Computed values

We ran GGA-PBEsol on LuScTa2Se8 [Cm] (remark: doubtful: it includes the strain energy of another functional's geometry) and found that its ΔEf is -0.89 eV per atom.